Calculated properties

When a Ti atom (bonded to 4 F, and to 2 O of the surface) of intact adsorbed TiF4 on α-cristobalite SiO2(101) with 4.9 single silanols per nm² (coverage 0.61 per nm²) is calculated with HSE06 ΔSCF on r2SCAN+rVV10 geometries (remark: its lab check passed, but had no case like this; its calibration, in a metal, may not carry over; less sure, as electrons probably drifted into a level that the hole pulls down; less sure for a transition metal in a compound), the Ti 2p3/2 core-level binding energy (CLBE, from the surface's pre-adsorption vacuum level, aligned to one measured peak) is 466.26 eV.

We ran LAK on r2SCAN geometries on an O atom (bonded to 2 In and 1 Ga; 3.85 Å from the defect) at an O vacancy (charge 0; the missing O was bonded to 2 In, 1 Ga and 1 Zn; nearest metals In at 1.8 Å, Zn at 1.9 Å, Ga at 2.2 Å, In at 2.7 Å and Zn at 3.2 Å) in amorphous InGaZnO4 (remark: such values missed their lab check; a learned potential made the glass) and found that its C_Q (e²qQ/h) of ¹⁷O is 4.98 MHz.

When RuO4 adsorbed on a full inhibitor layer of thiophene (bound by thiophene → C4H4S*; 2.5 per nm²) on Ru (0001), bare (1.57 nm² cell, gas at 10 Pa) is calculated with transition-state theory on rev-vdW-DF2//r2SCAN+rVV10 (remark: not checked against measurements; with estimated vibrations), the common logarithm of the fraction of sites occupied by the intact molecule at equilibrium at 250 °C, disregarding reactions is 0.0.

When the reaction MoCp(CO)2(NO)* + O* → Mo(cyclo[CCHCHCHCH])(CO)2(NO)* + OH* on Mo(321) is calculated with harmonic transition-state theory on optB88-vdW//rev-vdW-DF2 (remark: the same calculation in rev-vdW-DF2 missed its lab check on barriers), the log10 of the site-normalized forward rate constant in s⁻¹ at unit coverages, 200 °C is -8.0, the log10 of the site-normalized forward rate constant in s⁻¹ at unit coverages, 300 °C is -4.4, the log10 of the site-normalized forward rate constant in s⁻¹ at unit coverages, 400 °C is -1.8 and the log10(k_rev/s⁻¹) at 300 °C, per site at unit coverages is -1.7.